DFT results

Crystal & Space group & Case & Theory & Remark & Result \\
\hline
(100)-oriented FeRhCu2 surface & I-4m2 & 7.3 Å thick film & HSEsol & doubtful: it includes the strain energy of another functional's geometry & γ_surf 2.09 J/m2 \\
Na3TeH & Pm-3m & Bi substituting for Te, 1 in 8 & v2-sregTM & - & net magnetic moment of the simulation cell (spin only) 0.996 μ_B; largest on-site spin moment 0.339 μ_B \\
Ti3NbGe8 & C222 & Hf substituting for Nb, 1 in every 4 substituted & PBEsol & - & substitution energy E_sub -0.20 eV \\
α-SrTa2O6 & - & Re substituting for Ta, 1 in every 8 substituted & HSE06 & - & unit cell dimension a 11.06 angstrom; unit-cell parameter b 7.619 angstrom; cell parameter along the c axis 5.615 angstrom; mean dopant–neighbour distance over the 6 closest atoms 1.957 angstrom; relative variation of the volume per atom -0.321 % \\